3C-SiC in F-43m, Cr_Si, 3C polytype, charge 0, spin 1, about Td symmetry, nucleus: Cr with 4 C at 1.95 Å, part of the defect and with the most spin / HSE06 (remark: transition-metal guests' couplings missed their lab check; the orbital term is left out, and may be large) / Fermi contact hyperfine coupling of ⁵³Cr: 16.4 MHz / axial part (A∥ − A_iso)/2 of the ⁵³Cr hyperfine tensor: 0.00 MHz